Mg3Cd4Hg2Zn3S12 (P31m) by LDA (remark: doubtful: it includes the strain energy of another functional's geometry) → energy of mixing ΔE_mix (reference states: MgCd2ZnS4 and MgHg2ZnS4, both in space group P3m1) -0.366 meV/atom